DFT results

crystal, space group, system, theory, remark, magnetic moment [μB/atom]
Mn3Fe2Pd, P3m1, in the Mn3Fe2Ni lattice, r²SCAN, "doubtful: a control may not isolate what it is meant to, or may not be quite as described", 2.77